First-principles data

At the DFT-LDA level, Cl3Si (space group R-3, #148) shows a lowest optical phonon at the zone centre (negative if imaginary) of 46.11 cm⁻¹.

At the hybrid DFT (HSE06) level, O8Sr6Zr (space group Fm-3m, #225) (under an applied pressure of 6 GPa) shows a computed band gap of 5.44 eV.

According to DFT (r2SCAN), In3S6Sc2Y (space group C2/m, #12) (lattice parameters set to YSc2In3Se6 values) has a computed band gap of 0.97 eV.

At the sX-LDA level, Br6CaIn2Pb (space group R3, #146) (-3% uniaxial strain parallel to [0001]) shows a computed band gap of 3.28 eV.

At the WC level, InAl2N3 (space group P-3m1) (at 3 GPa) shows a volume of 9.6 Å³ per atom.

At the LAK level, Ag2CuW (space group P4/mmm, #123) shows a density of states within about 0.2 eV of the Fermi level of 0.560 states/eV per atom.

At the SevenNet-l3i5 (machine-learned potential) level, Al3Ru2Zn (space group Cmmm, #65) shows an energy of formation of -0.61 eV per atom.

At the rev-vdW-DF2 level, Cd2SnS3 (space group Immm) shows an energy of formation of -0.62 eV per atom.

According to DFT (PBEsol), La2RbSe4Tl (space group P-6m2, #187) (lattice parameters set to RbY2TlSe4 values) has a static permittivity of 14.0.

At the HISS level, In2OTe2 (space group I41md, #109) shows a computed band gap of 1.48 eV.

At the DFT (PBEsol) level, ordered BeCd0.5Zn0.5O2 (space group P3m1, #156) shows an elastic constant C33 of 393.3 GPa, an elastic constant C44 of 24.54 GPa, a Poisson's ratio (Hill average) of 0.365, a longitudinal speed of sound in a polycrystal of 6.155 km/s, a transverse speed of sound in a polycrystal of 2.837 km/s and an elastic Debye temperature of 441.7 K.

At the PET-OMAD-S (machine-learned potential) level, Ta3WSi2 (space group Fmm2) shows a volume of 15.4 Å³ per atom.

According to r²SCAN+D3(BJ), S2Se4VZr2 (space group P3m1, #156) has an energy of formation of -1.37 eV per atom.

According to hybrid DFT (HSE06), Cl6SnZr (space group R-3, #148) has an energy of formation of -1.61 eV per atom.

At the WC level, Cu3SnSr2 (space group R-3m, #166) (remark: doubtful: it includes the strain energy of another functional's geometry) shows an energy of formation of -0.13 eV per atom.

At the rVV10 level, ordered HfSi0.5Ge0.5O4 (space group I-4m2, #119) shows a volume of 11.5 Å³ per atom.

According to hybrid DFT (HSE06), GeMg2S4 (space group Fd-3m, #227) has a computed smallest direct gap of 1.279 eV.

At the WC level, NbW3 (space group Immm, #71) shows a density of states within about 0.2 eV of the Fermi level of 0.401 states/eV per atom.

At the RS-DDH level, AlNaSe2 (space group C2, #5) shows a computed smallest direct gap of 5.084 eV.

According to HSE03, AlAsO6Sr2 (space group Fm-3m, #225) (+2% uniaxial strain parallel to [111]) has a computed band gap of 2.79 eV.

At the DFT (r2SCAN) level, ordered In0.25Ga0.75Sb (space group Amm2, #38) shows an energy of formation of -0.22 eV per atom.

At the TASK level, magnesium indium selenide (space group I-42m, #121) shows a computed band gap of 2.36 eV.

At the optB88-vdW level, ordered Lu3Al0.5Ga0.5N (space group Fm-3m, #225) (lattice parameters set to Sc6AlGaN2 values) shows a density of states within about 0.2 eV of the Fermi level of 0.307 states/eV per atom.

According to rVV10, Bi2Se2SnTe2 (space group R3m, #160) ((0001)-plane biaxial strain: -0.8%) (remark: without LO-TO splitting) has a top optical phonon of 157 cm⁻¹.